crystal; space group; case; method; remark; result
intermetallic Ni2Al3; P-3m1; aluminum monovacancy; r²SCAN; this method missed its lab check on diffusion in compounds; "migration barrier (in the basal plane) 0.71 eV; activation energy of diffusion, formation plus migration (in the basal plane, stoichiometric crystal at 300 °C) 3.74 eV; migration barrier counted from the lowest metastable state on its path (in the basal plane) 0.66 eV; migration barrier (along c) 1.03 eV; activation energy of diffusion, formation plus migration (along c, stoichiometric crystal at 300 °C) 4.06 eV"
the Ni vacancy on Ni-terminated δ-Ni2Si(100); -; ideal cut, lowest-energy termination; GGA-PBEsol; the same calculation in r2SCAN missed its lab check on pure metals' adatoms; migration barrier (along [010]) 1.10 eV
fcc Cu; -; vacancy-mediated magnesium diffusion on the copper sublattice, path: the lowest for long-range travel; r²SCAN; -; migration barrier 0.81 eV
niobium carbide NbC; Fm-3m; vacancy-mediated migration of copper, substitutional on the C site, paired with V_C; optB86b-vdW on r2SCAN geometries; "not checked against measurements; activation energies built on it missed their lab check"; "migration barrier (in all three dimensions) 2.69 eV; top of the highest hop in which the guest moves (above the lowest guest-vacancy pair) 2.45 eV"
ferroelectric orthorhombic HfO2; -; Pd(i) diffusion, path: the lowest for long-range travel along one line, charge 0; GGA-PBEsol; not checked against measurements; "migration barrier 0.79 eV; migration volume (positive if pressure raises the barrier) 2.9 Å³; slope of the migration barrier with tensile biaxial strain in the (001) plane -135 meV/%; slope of the migration barrier with tensile strain under uniaxial stress along [100] -74 meV/%"
diamond-cubic Ge; -; C(i) diffusion, path: the lowest for long-range travel, charge 0; HSE; -; migration barrier 0.60 eV
monoclinic ZrO2; P21/c; Li(i) diffusion, path: the lowest for long-range travel within one plane, charge +1; HSE; not checked against measurements; migration barrier 1.13 eV
CoSi2; Fm-3m; Si vacancy; GGA-PBEsol; the same calculation in r2SCAN missed its lab check on diffusion in compounds; "migration barrier 1.74 eV; activation energy of diffusion, formation plus migration (stoichiometric crystal at 300 °C) 4.25 eV"
titanium silicide Ti5Si3; P63/mcm; titanium monovacancy; r²SCAN; "this method missed its lab check on diffusion in compounds; uses lower magnetic states in which it wasn't relaxed"; "migration barrier (in the basal plane) 3.18 eV; activation energy of diffusion, formation plus migration (in the basal plane, stoichiometric crystal at 300 °C) 5.85 eV; migration barrier (along c) 1.69 eV; activation energy of diffusion, formation plus migration (along c, stoichiometric crystal at 300 °C) 4.36 eV"
the Hf adatom on Al/Hf-terminated CrB-type HfAl(001); -; ideal cut; r²SCAN; "this method missed its lab check on pure metals' adatoms; its lowest form is Hf on Al's site plus Al adatom; a lower path may exist; uses lower magnetic states in which it wasn't relaxed; this ideal face wouldn't be stable in equilibrium"; "migration barrier (across [100]) 2.44 eV; migration barrier counted from the lowest metastable state on its path (across [100]) 1.89 eV; saddle-point energy relative to the unreconstructed defect (across [100]) 1.16 eV"
scandium silicide ScSi; Cmcm; interstitial silicon; r²SCAN; this method missed its lab check on diffusion in compounds; "migration barrier (along a) 1.49 eV; activation energy of diffusion, formation plus migration (along a, stoichiometric crystal at 300 °C) 4.82 eV; migration barrier (along c) 1.30 eV; activation energy of diffusion, formation plus migration (along c, stoichiometric crystal at 300 °C) 4.64 eV"
diffusion of the Rh self-interstitial in bulk CsCl-type RhAl; -; -; GGA-PBEsol; not checked against measurements; migration barrier 0.54 eV